According to N12, a neutral Zn vacancy (V_{Zn}) in triclinic ZnAl2SeTe3 (P1) (35-site supercell) (remark: doubtful) has a total spin magnetic moment of the cell of 0.279 μB and a highest spin magnetic moment among all atomic sites of 0.141 μB.
At the r2SCAN+D3(BJ)-ATM level, a neutral Cu interstitial in KScTl2I6 (R3) (30-atom cell) shows a total spin magnetic moment of the cell of 1 μB and a highest spin magnetic moment among all atomic sites of 0.298 μB.
According to r2SCAN, a Se dopant on an I site (Se_{I}) in rhombohedral RbSr2O6I (R-3) (on 1 of 4 sublattice sites) has a total spin magnetic moment of the cell of 1 μB and a highest spin magnetic moment among all atomic sites of 0.158 μB.
According to PBEsol+SOC, a Dy dopant on an Y site (Dy_{Y}) (site 2 of 2) in h-YInO3 (on 1 of 6 sublattice sites) has a total spin magnetic moment of the cell of 4.912 μB, a highest spin magnetic moment among all atomic sites of 4.757 μB and a magnitude of the largest atomic orbital magnetic moment of 2.756 μB.
According to PBEsol, a neutral N vacancy (V_{N}) (site 8 of 8) in monoclinic ZnN6 (C2) (42-site supercell) has a total spin magnetic moment of the cell of 1 μB and a highest spin magnetic moment among all atomic sites of 0.169 μB.
At the PBEsol level, a neutral Cr vacancy in CrHfCN (Cm) (32-atom cell) (remark: doubtful: the moment doesn't fit the electron count, so bands are partly filled on this k-mesh) shows a total spin magnetic moment of the cell of 2.798 μB and a highest spin magnetic moment among all atomic sites of 1.822 μB.
According to PBEsol, a neutral Ba vacancy in BaO6Br2 (C2/c) (36-atom cell) has a total spin magnetic moment of the cell of 2 μB and a highest spin magnetic moment among all atomic sites of 0.118 μB.
According to LDA, an As dopant on an O site (As_{O}) (next to 2 Ge and 1 Sn) in orthorhombic ordered Sn0.5Ge0.5O2 (Cmmm) (on 1 of 16 sublattice sites) (remark: doubtful: the moment doesn't fit the electron count, so bands are partly filled on this k-mesh) has a total spin magnetic moment of the cell of 0.855 μB and a highest spin magnetic moment among all atomic sites of 0.348 μB.